RhCu₃ [I4/mmm] was studied in AM05, where its calculated band gap equals 0.00 eV.
Rb₂InBiBr₆ [R3] was studied in PBE0, where its calculated band gap equals 2.93 eV.